{"compound": "Sc₃Ir₂Co", "space_group": "P-3m1", "method": "r2SCAN", "net magnetic moment μ [Bohr magnetons per atom]": 0.1}